According to DFT (r2SCAN), Ca₂Ag₇AuP₄ (Pm, no. 6) (biaxially strained by +1.2% in the (001) plane) has a density of electronic states g(E) within roughly 0.4 eV on either side of the Fermi level of 0.145 states/eV per atom, a strain energy per atom of 2.072 meV/atom and a ⟨σ∥⟩ (tension positive) of 1.551 GPa. According to r2SCAN-L, Hf₄Zr₄Mo₃WIr₄ (P4̄3m, no. 215) (biaxially strained by +3% in the (001) plane) has a density of electronic states g(E) within roughly 0.4 eV on either side of the Fermi level of 0.860 states/eV per atom.